With r²SCAN, we obtain for orthorhombic K3Au3Tl2 (space group Cmcm) a shear modulus of 9 GPa and a Young's modulus of 25 GPa.
Calculations on CuPtAsSe2 (space group P2/c) with r²SCAN+rVV10 yield a density of 7.68 g/cm³, an energy above competing phases of 405 meV/atom, a cohesive energy of 3.74 eV/atom and a states at Fermi level of 0.27 per eV per atom.
With r²SCAN+rVV10, we obtain for cubic Ca3BiO (space group Pm-3m) (spin polarization neglected) a computed band gap of 0.00 eV.
With r²SCAN, we obtain for orthorhombic TaAlB (space group Cmcm) a computed band gap of 0.00 eV.
With the study of a defect (r²SCAN, against HSE06's band edges), we obtain for a Ga_Si center in tetragonal Be2SnSiAs4 (space group I-4) a defect's formation energy in mid-gap, under the growth that favours it of -0.20 eV and a defect's formation energy in mid-gap on its cheapest site, under the growth that favours it of -0.20 eV.
With r²SCAN, we obtain for the (1 1 1) orthorhombic Pu2BeSi3 surface (space group Fmmm) (remark: on (111), with the saddle 0.10 eV below the gas) a barrier to splitting gaseous H2 in r2SCAN of 0 eV.
With evGW0, we obtain for pyrochlore Cd2Ta2O7 a computed band gap of 3.98 eV. Measurements on Cd2Ta2O7 (Fd-3m) find a band gap of 3.35 eV.
Calculations on monoclinic In3AsP2 (space group Cc) with the study of doping limits (r²SCAN, against HSE06's band edges) yield a n-type doping limit below the conduction-band bottom of -1.03 eV and a p-type doping limit above the valence-band top of -0.48 eV.